Relaxed structures from a DFT study of the aqueous cleavage of the Si-N bond of Si(SiH3)(NH2)2-NHSiH3 (a cluster model of silicon-rich nitride) by water (helped by H3PO4); 3 further explicit waters

They can include metastable forms and fragments. Learned potentials proposed many of the starting structures.

A reactant or product on its own (8 H, 2 N, 1 O and 2 Si atoms, singlet), relaxed in B3LYP-D4 in a continuum of water:
13
pbc="F F F"
N 1.424 -1.016 0.704
Si -0.09 -0.216 0.728
N 0.325 1.615 0.334
O -0.85 -0.167 2.099
Si -1.295 -0.888 -1.182
H 1.93 -1.181 -0.165
H 2.058 -0.962 1.5
H -0.515 2.203 0.264
H 0.852 1.741 -0.54
H 0.9 2.019 1.085
H -0.442 -0.963 -2.401
H -1.883 -2.237 -0.956
H -2.414 0.052 -1.469
